Computed values

Calculations on Cs2AgBiCl6 (space group I4/m, tetragonal) with PBEsol yield an elastic constant C33 of 45.49 GPa, an elastic constant C44 of 4.64 GPa, a Poisson's ratio (Hill average) of 0.384, a longitudinal speed of sound in a polycrystal of 2.973 km/s, a transverse speed of sound in a polycrystal of 1.292 km/s and an elastic Debye temperature of 139.2 K.
Calculations on a neutral Li-site vacancy in KLi6IrO6 (space group R-3m, rhombohedral) (28-atom supercell) with LDA yield a density of states within about 0.4 eV of the Fermi level of 0.307 states/eV per atom, a spin polarisation near the Fermi level of -42.54 %, a net spin moment of the cell of 4.995 μB and a largest spin moment on one atom of 1.294 μB.
With r²SCAN+rVV10, we obtain for Sc4CSeS2 (space group I4/mmm, tetragonal) (remark: doubtful: the cell and its end members may not have kept one structure) an energy of mixing from Sc4CS3 and Sc4CSe3 in the I4/mmm structure of 2.913 meV/atom.
Calculations on a (010)-oriented monoclinic Pt3Si surface (7.8 Å thick) with r²SCAN+SOC yield a work function of 5.11 eV.
With rVV10, we obtain for neutral antisite Mo on the Se sublattice (site 2 of 3) in WMoSSe3 (space group Pmm2, orthorhombic) (48-atom supercell) (remark: doubtful) a calculated widest gap near the Fermi level of 0.315 eV.
With PBEsol, we obtain for a neutral interstitial N atom in TaNb8 (space group I4/mmm, tetragonal) (27-atom supercell) (remark: doubtful) a density of states within about 0.4 eV of the Fermi level of 1.149 states/eV per atom.
With BLYP, we obtain for the (100) surface of Ir2PdSi2 (space group P4/mbm) (10.5 Å film) (remark: doubtful: it includes the strain energy of another functional's geometry) a surface energy of 1.49 J/m2.
Calculations on a (010)-oriented SrAuSbSe3 surface (space group P21/m, monoclinic) (8.0 Å thick) with PBEsol yield an electron affinity of 4.06 eV.
With PBEsol, we obtain for Hf substituting for Y in YNiAl5 (space group P4/mmm) (25% Hf) a density of states within about 0.4 eV of the Fermi level of 0.331 states/eV per atom.
Calculations on a F-on-O substitution (3-fold site) in SrCuO2 (space group Cmcm, orthorhombic) (1 out of 16) with r²SCAN yield a lattice constant a of 3.581 Å, a lattice constant b of 16.15 Å, a lattice constant c of 3.978 Å, a mean distance from the doped site to its 3 nearest neighbours of 2.057 Å and a change in volume per atom of 0.908 %.
Calculations on Hf substituting for Y in YNiIn (space group P31m) (1 in 9) with LDA yield a density of states within about 0.4 eV of the Fermi level of 0.695 states/eV per atom.
With LDA, we obtain for a (010)-oriented Sc3Cu surface (space group Immm, orthorhombic) (7.1 Å thick) a work function of 3.54 eV.
With r²SCAN, we obtain for an Ag-on-Mg substitution in Mg2Sn2P3As (space group C2, monoclinic) (1 out of 12) a lattice constant a of 12.96 Å, a lattice constant b of 5.934 Å, a lattice constant c of 5.990 Å, a mean distance from the doped site to its 4 nearest neighbours of 2.521 Å and a change in volume per atom of -0.299 %.
With DD-PBE0, we obtain for NiSO4 (space group Cmcm, orthorhombic) (remark: not the ground state) a calculated widest gap near the Fermi level of 5.259 eV, a calculated gap between filled and empty levels of 5.259 eV and a largest spin moment on one atom of 1.772 μB. As measured, it has an ordered moment of 2.1 μB (orthorhombic, for Ni, 4.2 K).
With r²SCAN, we obtain for Y2MnIr4Si3 (space group P-4m2, tetragonal) (remark: not the ground state) a density of states within about 0.4 eV of the Fermi level of 0.493 states/eV per atom, a spin polarisation near the Fermi level of -6.18 % and a largest spin moment on one atom of 3.641 μB.
With HSE06, we obtain for a neutral interstitial O atom in Ag2GaAl6 (space group C2/m, monoclinic) (27-atom supercell) (remark: doubtful) a density of states within about 0.4 eV of the Fermi level of 0.319 states/eV per atom.
Calculations on PdTe2 (space group P-3m1, trigonal) with HSE06 yield a density of states within about 0.4 eV of the Fermi level of 0.391 states/eV per atom.
With r²SCAN+D3(BJ), we obtain for Sc2GaSn3 (space group I41/amd, tetragonal) a volume of 21.6 Å³/atom.
With PBEsol, we obtain for neutral antisite Au on the Bi sublattice (next to 6 Au and 1 Ge) in Au4GeBi2 (space group P21/m, monoclinic) (28 atoms per supercell, pure elements as reference) a formation energy of 0.58 eV.
Calculations on the (100) surface of Na4LiI5 (space group Immm) (6.7 Å film) with optB88-vdW yield an ionization energy of 5.25 eV.
With sX-LDA, we obtain for the (110) surface of BaZnOS (space group Pca21) (10.2 Å film) a calculated smallest direct gap of 2.668 eV.
With WC, we obtain for a neutral Ba interstitial in Ba2TiNbO6 (space group Fm-3m) (30-atom cell, from the pure elements) (remark: doubtful: it includes the strain energy of another functional's geometry) a formation energy of 10.01 eV.
Calculations on a sheet of Hf3Ti2Se8Te2 (space group Cm) (1 layer) with r²SCAN (remark: doubtful: it includes the strain energy of another functional's geometry) yield a formation energy of -1.31 eV/atom.
Calculations on a Pb-on-In substitution (5-fold site) in Mg3In2O6 (space group R3m, rhombohedral) (1 out of 6) with TASK (remark: doubtful: the cells may differ in a second way, such as a distortion that only some of them made, so their differences needn't come from the stated change) yield a net spin moment of the cell of 0.948 μB and a largest spin moment on one atom of 0.194 μB.